When monoclinic FeCoCs2Se4 in C2, monoclinic is calculated with r2SCAN+rVV10, the density is 4.70 g/cm³ and the cohesive energy is 3.65 eV/atom.

We ran r2SCAN+rVV10 on monoclinic CuAgRbF6 in C2/c, monoclinic and found that its largest atomic moment is 1.14 μB and its magnetisation is 0.00 T.

We ran r²SCAN on scheelite-type MoCaO4 and found that its electronic permittivity by r2SCAN is 3.75.

We ran GGA-PBE on B1 RbF and found that its density is 3.66 g/cm³, its energy above competing phases is -1293 meV/atom and its cohesive energy is 3.62 eV/atom. In experiments on it, the density is 3.843 g/cm³ (rock salt, 300 K, X-ray density) and the cohesive energy is 3.55 eV per atom.